Simulation summary

crystal  space group  system  functional  remark  result
Mg8GeSi3O16  P-4m2  -  r2SCAN  -  compression modulus 187 GPa
triclinic BeB9O13(OH)3  P1, #1  -  r2SCAN  -  volume per atom 7.0 Å³ per atom
orthorhombic Li5AsH2  Cmmm, #65  -  r²SCAN+rVV10  -  ΔHf -0.59 eV atom⁻¹
Na7VO6  P42/nnm  -  r2SCAN  -  ρ 2.34 g/cm3; formation energy with respect to competing phases 98 meV/atom; cohesive energy per atom 3.92 eV atom⁻¹
rhombohedral NiTeO3 (nickel tellurite)  R-3, #148  start: HSE06  spin-polarised G0W0@HSE06 (with r²SCAN+U's spin-orbit coupling added)  -  HSE06+G0W0 band gap with spin-orbit coupling 4.97 eV; conduction-band-edge exchange splitting ΔEex (G₀W₀/HSE06 + SOC) 0.00 eV; separation between the CBM and the lowest empty d state in spin-orbit-corrected one-shot GW starting from HSE06 0.49 eV
CuNbO3(CO2)  P4mm  -  r²SCAN+rVV10  -  ρ 3.63 g/cm3; formation energy with respect to competing phases 283 meV/atom; cohesive energy per atom 5.74 eV atom⁻¹
monoclinic TeS2 (tellurium disulfide)  C2, #5  NSP calculation  r²SCAN+rVV10  -  theoretical band gap 1.31 eV
rhombohedral MoAgSbS  R3m, #160  -  r²SCAN+rVV10  -  net magnetic moment μ 0.00 μB per atom
(001) monoclinic CaMnZnP2 surface  P2_1/m, #11  -  r2SCAN  -  surface formation energy 0.87 J/m²
trigonal GaB  P-3, #147  -  r2SCAN  -  ΔHf 0.31 eV atom⁻¹
orthorhombic AuNbSbTe4  Cmc2_1, #36  -  r²SCAN+rVV10  -  ΔHf -0.23 eV atom⁻¹
cubic CrSi2N4  Fd-3m, #227  -  r2SCAN  -  ρ 4.41 g/cm3; formation energy with respect to competing phases 335 meV/atom; cohesive energy per atom 5.34 eV atom⁻¹
cubic RbAu (rubidium auride)  Pm-3m, #221  (110)-oriented surface  r2SCAN  -  surface formation energy 0.21 J/m²
cubic Pd3AgSe  Pa-3, #205  -  r2SCAN  -  shear modulus G 23 GPa; E-modulus 65 GPa
monoclinic Cu2NbO4F  C2, #5  -  r2SCAN  -  ρ 5.01 g/cm3; formation energy with respect to competing phases 40 meV/atom
triclinic GeV3OS4  P-1, #2  -  r²SCAN+rVV10  -  highest magnetic moment on any atom 1.84 μB; Js 0.00 T; spin polarization ratio at the Fermi energy (absolute value) 0.00 %; lowest energy among non-FM spin configurations, referenced to FM -89 meV per magnetic atom
Fe5Co4Sn  R-3m  -  r2SCAN  -  highest magnetic moment on any atom 3.00 μB; Js 1.93 T; spin polarization ratio at the Fermi energy (absolute value) 18 %; lowest energy among non-FM spin configurations, referenced to FM 44 meV per magnetic atom
monoclinic LiV3O8 (lithium trivanadate)  P2_1/m, #11  -  r²SCAN+rVV10  -  compression modulus 73 GPa
tetragonal InGa3Sb4  I-42m, #121  -  r²SCAN+rVV10  -  ρ 5.63 g/cm3; formation energy with respect to competing phases 8 meV/atom; cohesive energy per atom 3.06 eV atom⁻¹
tetragonal MgAl2Se4  P-42m, #111  -  HSE06  -  theoretical band gap 1.62 eV
triclinic SnGeSiS6  P-1, #2  -  r²SCAN+rVV10  -  ρ 3.29 g/cm3; formation energy with respect to competing phases 4 meV/atom; cohesive energy per atom 3.98 eV atom⁻¹
Co5Si3  P63/mcm  (0001) surface  r2SCAN  -  E_vac − EF 4.32 eV
Cu2ThO4  I41/a  -  r²SCAN+U  -  ΔHf -2.23 eV atom⁻¹
monoclinic SrNiC  C2/m, #12  -  r2SCAN  the magnetic order is undecided  net magnetic moment μ 0.04 μB per atom